Simulation summary

| Compound | Symmetry | Functional | Result |
|---|---|---|---|
| PtIn10S10 | Pbam | r²SCAN+rVV10 | average atomic basin volume of platinum from Bader analysis 26.9 Å³; average atomic basin volume of indium from Bader analysis 20.1 Å³; average atomic basin volume of sulfur from Bader analysis 27.6 Å³ |
| Ag6 Al2 Mg1 | P42/mnm, #136 | DFT-r2SCAN | average atomic basin volume of magnesium from Bader analysis 5.7 Å³; average atomic basin volume of silver from Bader analysis 20.1 Å³; average atomic basin volume of aluminum from Bader analysis 12.6 Å³ |